Simulation summary

NbMnCo₄ in F-43m, (111) facet by DFT (r2SCAN) => surface energy 2.66 J m⁻²
MgZn₂S₃ in Imm2 by r2SCAN+rVV10 => net magnetic moment μ 0.00 μ_B/atom
CaLaPt2P2 in P-3m1 by the Boltzmann equation for a metal (r2SCAN, scaled by Ziman's formula, with PBEsol's spin-orbit correction) => electron-phonon resistivity at 77 K in the Ziman approximation 3.29 uOhm cm
AlHf₃N₄ in Pm-3m, (100) facet by DFT (r2SCAN) => surface energy 1.37 J m⁻²
RhSbSe in P2₁3 by DFT (r2SCAN) => high-frequency dielectric constant ε_∞ (r2SCAN) 19.48
TmGaO₃ in P6₃cm by DFT (r2SCAN) => bulk modulus B_0 186 GPa
Pb₄Zr₃TiO₁₂ in Pm by r2SCANh => calculated E_gap with SO coupling 3.69 eV, ρ 7.90 g/cm3, formation energy ΔE_cp relative to the most competing phases 35 meV per atom
MnInAlS₄ in I-4 by r2SCAN+rVV10 with independent particles and HSE06's gap, where absorption reaches 1 per μm => optical absorption edge taken at α = 1 μm⁻¹ 3.41 eV
RbAgPS₃ in P-1, (011) facet by DFT (r2SCAN) => surface energy 0.14 J m⁻²
BiSbTe₃ in R3m by hybrid DFT (HSE06) => calculated E_g 0.64 eV
SnV₆O₁₂ in R-3 by r2SCAN, with independent particles => film extinction coefficient at 248 nm 0.87, thin-film refractive index (n) at λ = 248 nm 2.92
Ba3RhO5 in Immm by DFT (r2SCAN) (remark: the magnetic order is undecided) => largest atom-resolved magnetic moment 0.51 μB, volume magnetization μ_0M 0.08 T, magnitude of the spin polarization at the Fermi level 100 %, magnetic energy difference ΔE = E_other − E_FM (lowest-energy other order) 0.0 meV per magnetic atom